First-principles data

[r²SCAN+rVV10] Nb2Ni3RhAl6 (space group I4mm, No. 107), 20 GPa: volume = 12.3 Å³ per atom
[PET-OMAD-S (machine-learned potential)] Mg3HgTe4 (space group P-43m): volume = 33.6 Å³ per atom
[TASK] InAl2CNO (space group R-3m, No. 166): mean electron mass = 0.36 electron masses
[rVV10] H3OI (space group R3m, No. 160) (remark: doubtful: it relaxed to a cell whose proportions differ from the given one's by over 8%): lowest optical phonon at the zone centre (negative if imaginary) = 144.4 cm⁻¹
[SevenNet-l3i5 (machine-learned potential)] W3Mn (space group Fm-3m): shear modulus (Hill average) = 55.26 GPa, Young's modulus (Hill average) = 154.7 GPa, elastic constant C11 = 266.7 GPa, elastic constant C12 = 252.6 GPa, elastic constant C44 = 152.0 GPa, Poisson's ratio (Hill average) = 0.400
[optPBE-vdW] TiMo3S5Se3 (space group P3m1, No. 156), using the TiSn3S5Se3 cell parameters: net moment = 0.33 μB per atom
[SOGGA] Ba2SrIn2As3P (space group Cm): volume = 28.2 Å³ per atom
[GGA-PBEsol] PtRuAl2 (space group Fm-3m, No. 225): bulk modulus = 220 GPa
[rVV10] SnCdSeTe (space group Pmc21, No. 26): density = 6.103 g/cm³, mean distance to the nearest neighbour = 2.888 Å, lattice constant a = 4.455 Å, lattice constant b = 4.484 Å, lattice constant c = 11.93 Å, mean distance from the Cd site to its 3 nearest neighbours = 2.868 Å
[r²SCAN] Cd3Mg2STe4 (space group R3m): hole mass (harmonic mean over directions) = 0.338 m_e
[PET-MAD-S 1.6 (machine-learned potential)] Pb3STe2 (space group I4/mmm, No. 139): volume = 32.4 Å³ per atom
[vdW-DF3-opt2] YTaGe (space group P4/nmm, No. 129): energy of formation = -0.63 eV per atom
[MACE-MPA-0 (machine-learned potential)] Rb2TlPO4 (space group Imm2, No. 44): volume = 20.0 Å³ per atom
[MACE-MPA-0 (machine-learned potential)] CaSnP2O8 (space group C2/m) (remark: without LO-TO splitting): top optical phonon = 1152 cm⁻¹
[GGA-PBEsol] LiAgAl2Te3Se (space group Cm, No. 8): energy of formation = -0.54 eV per atom
[GGA-PBEsol] ScInZnSe3 (space group Cmcm, No. 63), biaxially strained by -1% in the (010) plane: volume = 23.1 Å³ per atom